r2SCAN+rVV10 gives an unsupported 2-cation-layer Hf₀.₅Zr₀.₅O₂ (001) slab cleaved from the centrosymmetric orthorhombic Pbcn phase (indices based on a 5.0 × 5.7 × 5.2 Å unit cell, layered Hf/Zr ordering, bare surfaces) (remark: not checked against measurements; the film left that phase as it relaxed, and what it became depends on the search) a half the slab's total excess 2D stress along the 4.95 Å lattice vector (tensile positive) of 0.43 N/m, an excess in-plane normal force per unit width per face perpendicular to the 4.95 Å cell edge (positive in tension) of 3.05 N/m and an absolute off-diagonal in-plane component of the excess stress tensor per face, with one axis along the 4.95 Å cell edge of 4.70 N/m.